First-principles data

Calculations on Cd2HgSeS2 [Cmc2_1] with r²SCAN+rVV10 yield a bulk modulus K of 59 GPa. With r2SCAN, we obtain for Al2Ca3N4 [C2/c] a bulk modulus K of 121 GPa. Calculations on Ca4Sb2O9 [P-3c1] with r2SCAN yield a bulk modulus K of 121 GPa. With r2SCAN, we obtain for MnCrTi [Amm2] a bulk modulus K of 104 GPa. With PBEsol, we obtain for Ga8CoTb2 [P4/mmm] a bulk modulus K of 88 GPa. Calculations on RbSm(CO3)2 [C2/c] with r²SCAN+rVV10 yield a bulk modulus K of 63 GPa. With r2SCAN, we obtain for Al4La3Si6 [P-3m1] a bulk modulus K of 78 GPa. Calculations on anti-Ruddlesden–Popper Ca4As2O (spin polarisation off) with r2SCAN yield a bulk modulus K of 62 GPa. Calculations on L12 FeNi3 [Pm-3m] with r2SCAN yield a bulk modulus K of 211 GPa. With r2SCAN, we obtain for V3AgO8 [P2_1/m] a bulk modulus K of 61 GPa. With r2SCAN, we obtain for GaTiGe [Cmcm] a bulk modulus K of 116 GPa. Calculations on MgAl2O4 spinel [Fd-3m] with r2SCAN yield a bulk modulus K of 201 GPa. When it is measured, the bulk modulus is 197 GPa (spinel, adiabatic).